Zn$_2$Ni$_8$Si$_{14}$H (space group Imm2, orthorhombic), spin-unpolarized by r2SCAN => formation energy from the elements -0.31 eV per atom
Mn3Al2B (space group P4132) by r2SCAN => formation energy from the elements -0.23 eV per atom
MnPd4In (space group Cmcm) by r2SCAN => formation energy from the elements -0.49 eV per atom
Hf7N (space group P63/mmc) by PBEsol => formation energy from the elements -0.48 eV per atom
NbS (space group P$\bar{6}$m2, hexagonal) by r2SCAN => formation energy from the elements -1.07 eV per atom
Bi15MoSb16Te48 (space group Cm) by r2SCAN+rVV10 => formation energy from the elements -0.19 eV per atom
ReUB$_4$ (space group P2/m, monoclinic) by r2SCAN => formation energy from the elements -0.45 eV per atom
In2Ga8As9P (space group P1) by r2SCAN+rVV10 => formation energy from the elements -0.41 eV per atom